We ran r²SCAN on Sb on P's site at the In core of the 90° Shockley partial in InP (space group F-43m) (Burgers vector 1/6⟨112⟩, line along ⟨110⟩, glide plane (111), core structure: glide set, with the double-period reconstruction, one defect per 16.7 Å of line) (remark: not checked against measurements; includes the potential of a charged line, which depends on the cell) and found that its ε(+2/0) − E_VBM,bulk at the core is 0.66 eV.

When C-site vacancy at the core of the Si-core basal 90° partial (Shockley type) in silicon carbide (space group P6₃mc, No. 186) (4H polytype, Burgers vector 1/3⟨1-100⟩, line along ⟨11-20⟩, glide plane (0001), core structure: glide set, with the single-period reconstruction, one defect per 12.3 Å of line) is calculated with r²SCAN (remark: not checked against measurements), the charge transition level ε(-1/-2) in the bulk, relative to the VBM is 2.36 eV.

We ran r²SCAN on a vacant Al site at the As-core 30° Shockley partial dislocation in aluminum arsenide (space group F4̄3m, No. 216) (Burgers vector 1/6⟨112⟩, line along ⟨110⟩, glide plane (111), core structure: glide set, with its core atoms paired along the line, one defect per 16.1 Å of line) (remark: not checked against measurements; includes the potential of a charged line, which depends on the cell) and found that its ε(-1/-2) − E_VBM,bulk at the core is 0.78 eV.

We ran r²SCAN on a vacant Sb site at the Al-core 30° Shockley partial dislocation in aluminum antimonide (space group F4̄3m, No. 216) (Burgers vector 1/6⟨112⟩, line along ⟨110⟩, glide plane (111), core structure: glide set, with its core atoms paired along the line, one defect per 17.5 Å of line) (remark: not checked against measurements; includes the potential of a charged line, which depends on the cell) and found that its ε(+1/-1) − E_VBM,bulk at the core is 0.55 eV.

We ran HSE06 on r2SCAN geometries on Cu on Ga's site at the Ga core of the Lomer edge dislocation in GaAs (space group F-43m) (Burgers vector 1/2⟨110⟩, line along ⟨110⟩, glide plane (001), core structure: 5/7 ring, one defect per 16.0 Å of line) (remark: not checked against measurements; the crystal between the cell's cores is strongly sheared) and found that its charge transition level ε(0/-1) in the bulk, relative to the VBM is 0.12 eV and its charge transition level ε(-1/-2) in the bulk, relative to the VBM is 0.49 eV.

We ran r²SCAN on boron interstitial at the 90° Shockley partial in germanium (space group Fd3̄m, No. 227) (Burgers vector 1/6⟨112⟩, line along ⟨110⟩, glide plane (111), core structure: glide set, with the double-period reconstruction, one defect per 16.1 Å of line) (remark: not checked against measurements) and found that its charge transition level ε(+1/-1) in the bulk, relative to the VBM is 0.32 eV.